First-principles data

Q: What does HSE give for the vacancy–Y complex (v_O–Y_Hf) in polar orthorhombic HfO2 in No. 29 (charge 0, spin 1/2, on the O site with 3 Hf at a mean 2.10 Å, about C1 symmetry, nucleus: Hf with 7 O at 2.04 to 2.26 Å, 3.51 Å from the atom with the most spin) (remark: hardly checked against measurements for such a metal; the electron may be partly the host's own; the orbital term is left out, and may be large; the isotropic part lacks core polarization)?
A: The principal ¹⁷⁷Hf hyperfine value (smallest in size) is 18.9 MHz, the principal ¹⁷⁷Hf hyperfine value (middle in size) is 19.5 MHz and the principal ¹⁷⁷Hf hyperfine value (largest in size) is 20.9 MHz.